First-principles data

We ran DFT (PBEsol) on a (100) film of YInGaN3 (about 11 Å thick (on the ordered crystal's own axes), with Sb for the outermost N) and found that its EA is 4.0 eV. We ran HSE06 hybrid DFT on the neutral B interstitial in tetragonal Hf3MnIr2 (space group P4/mmm, #123) (simulation box of 24 atoms) and found that its D(E) averaged from about 0.4 eV below to about 0.4 eV above E_F is 0.354 states/eV per atom. When a neutral vacancy on the Mo sublattice (site 1 of 3) in orthorhombic Mo5RuIrAl (space group Pmm2, #25) (32 atoms per supercell, pure elements as reference) is calculated with PET-OMat-S (machine-learned potential), the E_f is 2.7 eV. We ran MS-PBEl on tetragonal Nb2WSi2 (space group P4/mbm, #127) and found that its D(E) averaged from about 0.2 eV below to about 0.2 eV above E_F is 0.539 states/eV per atom.